Cd3Pb2S6Sn [P3m1]; DFT-PBEsol; arithmetic mean of the Voigt and Reuss shear moduli: 31.17 GPa; VRH Young's modulus: 81.61 GPa; C11: 109.0 GPa; C12: 49.93 GPa; C13: 54.78 GPa